{"compound": "tetragonal rutile tin dioxide", "system": "Zn–N complex (Zn_Sn–N_O), charge +2, spin 1/2, about C1 symmetry, nucleus: Sn with 6 O at 2.03 to 2.21 Å, 3.06 Å from the atom with the most spin", "method": "DFT-HSE06", "remark": "the isotropic part lacks core polarization", "smallest-magnitude ¹¹⁹Sn A-tensor principal component [MHz]": -223, "¹¹⁹Sn HFC tensor principal value (second largest in magnitude) [MHz]": -224, "principal ¹¹⁹Sn hyperfine coupling constant of largest magnitude [MHz]": -262}